## one N atom on free-standing graphene with a four-atom hole (one C and its three neighbours), where it lands
r²SCAN+rVV10 results
remark: bonds of the sheet break open
distance from the centre plane of the sheet: 0.00 angstrom
atoms-in-molecules (Bader) charge of the nitrogen atom: -1.31 e
magnetic moment of N inside the projector-augmented-wave sphere: 0.00 Bohr magnetons
shortest guest–sheet N–C distance: 1.33 angstrom
max. atomic displacement (sheet): 0.29 angstrom
net spin magnetic moment μs: 0.00 Bohr magnetons